* SbAs3Te6 [No. 6]: r2SCAN+D3 net magnetic moment 0.00 μB/atom
* Al2PtTi [No. 63]: r2SCAN net magnetic moment 0.00 μB/atom
* EuSbSiO6 [No. 149]: r2SCAN net magnetic moment 0.67 μB/atom
* CuNaSb [No. 194]: r2SCAN net magnetic moment 0.07 μB/atom
* Mn5NiY2O12 [No. 71]: r2SCAN net magnetic moment 0.00 μB/atom
* Nb2Cs4O7 [No. 164]: r2SCAN+rVV10 net magnetic moment 0.00 μB/atom
* SrCa3Si2 [I-42d]: r2SCAN net magnetic moment 0.00 μB/atom
* GaCuKF6 [No. 129]: r2SCAN net magnetic moment 0.00 μB/atom